Simulation summary

| compound | space group | theory | remark | formation energy per atom [eV/atom] |
|---|---|---|---|---|
| WAuSe4 | P2/m | LDA | doubtful: it includes the strain energy of another functional's geometry | -0.09 |
| rhombohedral Cd5S2Se2Te | R3m | TM | - | -0.49 |
| hexagonal TiNbAlC | P-6m2 | rev-vdW-DF2 | doubtful: it includes the strain energy of another functional's geometry | -0.70 |
| monoclinic V8NiPd2Pt | C2/m | r²SCAN | - | -0.20 |
| orthorhombic ZrAuLi2 | Pmm2 | optB88-vdW | doubtful: it includes the strain energy of another functional's geometry | -0.22 |
| tetragonal Sc3Pd2Ru | P4/mmm | r²SCAN | - | -0.88 |
| trigonal Ti3Nb3Al2C4 | P-3m1 | HSE06 | - | -0.83 |
| trigonal MgLaCuP2 | P3m1 | r²SCAN | - | -1.06 |
| monoclinic KMgBO3 | C2/c | PBEsol | - | -2.42 |
| RbNaHgF6 | P312 | PET-MAD-S 1.6 (machine-learned potential) | - | -1.92 |
| tetragonal HfRu2Sb2 | I4/mmm | LAK | doubtful: it includes the strain energy of another functional's geometry | 0.10 |
| Cr2Ru3Ir3 | Fmmm | r²SCAN | doubtful | -0.10 |
| trigonal ScGeTe3 | P-31m | SevenNet-0+D3(BJ) (machine-learned potential) | - | -0.67 |
| orthorhombic SrCaAg2Au2Si4 | C222 | PBEsol | - | -0.46 |
| hexagonal MgWN2 | P6_3mc | HSE06 | - | -0.60 |
| tetragonal TaTi2Mo5 | I4/mmm | r²SCAN | - | -0.10 |
| tetragonal Cu2HgPbTe4 | I-42m | PBEsol | - | -0.06 |
| hexagonal Pd6Ge2Si | P-62m | HSE06 | doubtful: it includes the strain energy of another functional's geometry | -0.79 |
| rhombohedral ZrHfN2 | R-3m | r²SCAN | - | -1.92 |
| monoclinic Rb2KCu3Cl6 | C2/m | PBEsol | - | -1.18 |
| tetragonal NbRh3Cd2 | P4/mmm | LDA | doubtful: it includes the strain energy of another functional's geometry | -0.26 |
| Au4Ge4BiSb3 | P3m1 | TPSS | doubtful: it includes the strain energy of another functional's geometry | 0.07 |
| monoclinic Pb5S2Te3 | C2/m | PET-OMat-S (machine-learned potential) | - | -0.45 |
| In5P3AsSb | Cm | revTPSS | doubtful: it includes the strain energy of another functional's geometry | -0.12 |